Calculated properties

With r2SCAN+D3(BJ), we obtain for NbHfSe$_4$ (P2/m) an average DOS within approximately ±0.2 eV of the Fermi level of 0.421 states/eV per atom.

With DFT-PBEsol, we obtain for HgPbSeTe (P3m1) (constrained to the CdHgSeTe lattice) an average DOS within approximately ±0.2 eV of the Fermi level of 0.164 states/eV per atom.

With DFT (LDA), we obtain for MgAu5As (P4/mmm) (remark: doubtful) an average DOS within approximately ±0.2 eV of the Fermi level of 0.318 states/eV per atom.

Calculations on WNb$_3$ (Pm$\bar{3}$n) (shear strain of +1.12% between the [001] and [110] directions) with optB88-vdW yield an average DOS within approximately ±0.2 eV of the Fermi level of 1.236 states/eV per atom, an E$_{strained}$ − E$_{unstrained}$ of -0.090 meV atom⁻¹ and a shear stress component of -0.070 GPa.

Calculations on Ag$_3$Ba$_2$P (Pmm2) with DFT (LDA) yield an average DOS within approximately ±0.2 eV of the Fermi level of 0.421 states/eV per atom.

With DFT-PBEsol, we obtain for L12 ZrAl3 (Pm-3m) (at 3 GPa) an average DOS within approximately ±0.2 eV of the Fermi level of 0.449 states/eV per atom and a ⟨v$_F$⟩ of 7.228 10⁵ m/s.

Calculations on Ca2PdPtN2 (Pmmm) with DFT-r2SCAN yield an average DOS within approximately ±0.2 eV of the Fermi level of 0.382 states/eV per atom, a direction-averaged Drude plasma frequency of 4.634 eV and a mean ρ$_0$ × λ over crystal directions of 14.75 10⁻¹⁶ Ω m².

With DFT (LDA), we obtain for AlCuCoTi (Pmmm) an average DOS within approximately ±0.2 eV of the Fermi level of 0.776 states/eV per atom and a ⟨v$_F$⟩ of 3.342 10⁵ m/s.

Calculations on Heusler MnCo$_2$Sb (under 3 GPa) with DFT (LDA) yield an average DOS within approximately ±0.2 eV of the Fermi level of 1.014 states/eV per atom, a ⟨v$_F$⟩ of 2.321 10⁵ m/s, a spin polarisation in the vicinity of the Fermi level of -52.99 % and a max. atomic spin moment m$_s$ of 3.252 μB.

Calculations on Hf4InGaC2 (P-6m2) with r2SCAN+D3(BJ) yield an average DOS within approximately ±0.2 eV of the Fermi level of 0.254 states/eV per atom.

Calculations on CuTl2PSe2 (I-4m2) with optB86b-vdW yield an average DOS within approximately ±0.2 eV of the Fermi level of 0.114 states/eV per atom.

Calculations on GaZn$_2$Y (Amm2) with DFT (LDA) yield an average DOS within approximately ±0.2 eV of the Fermi level of 0.356 states/eV per atom.

With rVV10, we obtain for GaAlNP (R3m) an average DOS within approximately ±0.2 eV of the Fermi level of 0.073 states/eV per atom.

Calculations on Cu$_2$MgCa$_3$ (P4/mmm) ((100) in-plane biaxial strain of +1%, no out-of-plane cell relaxation) with DFT-HSE06 yield an average DOS within approximately ±0.2 eV of the Fermi level of 0.673 states/eV per atom.

With DFT-PBEsol, we obtain for RhZrHf$_2$ (P4/mmm) (+1.6% strain along [110], no Poisson relaxation) an average DOS within approximately ±0.2 eV of the Fermi level of 0.923 states/eV per atom, a ⟨v$_F$⟩ of 3.512 10⁵ m/s, an E$_{strained}$ − E$_{unstrained}$ of 3.213 meV atom⁻¹ and a uniaxial stress (tension positive) of 3.269 GPa.

Calculations on IrPtCu2Al4 (P3m1) with DFT (LDA) yield an average DOS within approximately ±0.2 eV of the Fermi level of 0.290 states/eV per atom.

Calculations on MgLaAuGa (F-43m) with DFT-PBEsol (remark: doubtful) yield an average DOS within approximately ±0.2 eV of the Fermi level of 0.465 states/eV per atom.

Calculations on Mo$_3$Ta$_2$Ti (Cmm2) with DFT (LDA) yield an average DOS within approximately ±0.2 eV of the Fermi level of 0.990 states/eV per atom.

Calculations on CaAg2La (Fm-3m) (on the lattice of CaMg2La) with DFT-r2SCAN yield an average DOS within approximately ±0.2 eV of the Fermi level of 0.925 states/eV per atom, a ⟨v$_F$⟩ of 3.993 10⁵ m/s, a direction-averaged Drude plasma frequency of 4.055 eV and a mean ρ$_0$ × λ over crystal directions of 14.14 10⁻¹⁶ Ω m².

With AM05, we obtain for Cu$_2$TaTi (P2/m) an average DOS within approximately ±0.2 eV of the Fermi level of 0.752 states/eV per atom and a ⟨v$_F$⟩ of 3.991 10⁵ m/s.

Calculations on AuCu3-type Tl$_3$Y (Pm$\bar{3}$m) with SCAN yield an average DOS within approximately ±0.2 eV of the Fermi level of 0.503 states/eV per atom and a ⟨v$_F$⟩ of 6.956 10⁵ m/s.

Calculations on RhNiCu6 (P4/mmm) with DFT-HSE06 yield an average DOS within approximately ±0.2 eV of the Fermi level of 0.398 states/eV per atom.

Calculations on Al$_2$Ti (Cmmm) (biaxially strained by -2% in the (100) plane) with DFT-r2SCAN yield an average DOS within approximately ±0.2 eV of the Fermi level of 0.412 states/eV per atom, an E$_{strained}$ − E$_{unstrained}$ of 9.871 meV atom⁻¹ and a mean biaxial stress (tension positive) of -5.244 GPa.

With SCAN+rVV10, we obtain for rhombohedral Co1 F6 Ir1 (R-3) (at 3 gigapascals) an average DOS within approximately ±0.2 eV of the Fermi level of 0.300 states/eV per atom, a spin polarisation in the vicinity of the Fermi level of -97.25 % and a max. atomic spin moment m$_s$ of 2.818 μB.